With LAK ΔSCF on r²SCAN geometries, we obtain for an O atom (of a hydroxyl; neighbours Zn at 1.96 Å (which has 5 O), In at 2.12 Å (4 O); H at 0.967 Å; 0.97 Å from the defect) at interstitial H (charge -1; as a hydroxyl; nearest metals Zn at 2.4 Å, Ga at 2.5 Å, In at 2.5 Å, In at 2.8 Å and Ga at 3.2 Å) in reduced-density amorphous InGaZnO<sub>4</sub> (ρ = 5.53 g cm⁻³) (remark: a learned potential made the glass; metals trap two of the electrons, and in HSE06 such forms are almost never as stable as charge +1; includes a lasting rearrangement of the glass; without the cell's charged background, about 0.2 eV higher per unit of positive charge) an O 1s BE shift vs. mean O BE of the defect-free film of 1.10 eV.

With PBEsol ΔSCF on r²SCAN geometries, we obtain for a C<sub>O</sub> center in monoclinic Ga<sub>2</sub>O<sub>3</sub> (charge -2, on the O site with 4 Ga at 1.87 to 2.07 Å, atom: O with 4 Ga at 1.81 to 2.32 Å, 2.8 Å from the defect) (remark: such values missed their lab check) an O 1s XPS chemical shift vs. the equivalent site in the defect-free crystal of -1.38 eV and a ΔE<sub>B</sub>(O 1s) relative to the perfect-crystal O site average of -1.27 eV.

With RPBE ΔSCF on r²SCAN+rVV10 geometries, we obtain for an O atom (bonded to N, and to Ru of the surface) of intact adsorbed Co(CO)3(NO) on clean RuAl(110) slab (adsorption density 1.00 nm⁻²) (remark: not checked against measurements; at best metastable, as a reacted form is lower) an O 1s binding energy shift relative to O bonded to N in gas-phase Co(CO)<sub>3</sub>(NO) (work function of the adsorbate-free surface added) of -4.63 eV.

With HSE06 ΔSCF on r²SCAN geometries, we obtain for an Au<sub>Hf</sub> center in m-HfO<sub>2</sub> (charge -1, atom: O with 1 Au at 1.96 Å and 2 Hf at 2.03 to 2.19 Å, 2.0 Å from the defect) (remark: such values missed their lab check) an O 1s XPS chemical shift vs. the equivalent site in the defect-free crystal of 0.14 eV and a ΔE<sub>B</sub>(O 1s) relative to the perfect-crystal O site average of -0.12 eV.

With HSE06 ΔSCF on r²SCAN geometries, we obtain for an O atom (neighbours Ga at 1.81 Å (which has 4 O), Ga at 1.90 Å (6 O), In at 2.02 Å (5 O); 2.5 Å from the defect) at an O vacancy holding one H (charge +1; as H on metal; the missing O was bonded to 2 In and 2 Ga; nearest metals Ga at 1.8 Å, Ga at 2.2 Å, In at 2.3 Å, In at 2.7 Å and Ga at 3.5 Å) in a-InGaO (In:Ga = 1:2) (remark: not checked against measurements; a learned potential made the glass; includes a lasting rearrangement of the glass; without the cell's charged background, about 0.2 eV higher per unit of positive charge) an O 1s BE shift vs. mean O BE of the defect-free film of -0.08 eV.

With RPBE ΔSCF on r²SCAN+rVV10 geometries, we obtain for an O atom (bonded to C, and to Ti of the surface) of intact adsorbed acetone on clean TiN(100) slab (adsorption density 0.86 nm⁻²) (remark: not checked against measurements) a core-level O 1s binding-energy shift (relative to O bonded to C in gaseous acetone, after adding the adsorbate-free surface's work function) of -4.68 eV.

With PBEsol ΔSCF on r²SCAN+rVV10 geometries, we obtain for an O atom (bonded to 2 Si of the surface) of reacted O3 (split into O (on Si) and O2 (on N and Si)) on pristine (0001) facet of β-phase Si<sub>3</sub>N<sub>4</sub> (adsorption density 0.67 nm⁻²) (remark: not checked against measurements; the surface is metastable, as it has a lower form; other products may be lower) an O 1s binding energy shift relative to O bonded to O in gas-phase O<sub>3</sub> of -4.47 eV.

Calculations on the (V<sub>O</sub>–V<sub>Zr</sub>) defect complex in O<sub>4</sub>SiZr (space group I4<sub>1</sub>/amd, #141) (charge -2, atom: O with 1 Si at 1.59 Å and 1 Zr at 2.07 Å, 2.2 Å from the defect) with PBEsol ΔSCF on r²SCAN geometries (remark: such values missed their lab check) yield a ΔBE(O 1s) vs. defect-free bulk of -1.76 eV.